[mBEEF] CaMnC2O6 (R-3, #148): highest spin magnetic moment among all atomic sites = 4.599 μB